Within RPA@r2SCAN, orthorhombic TaMo2WN4 [Amm2] is found to have an E_mix (ref. Mo3WN4 and Ta3WN4, both P-6m2) of -10.08 meV/atom.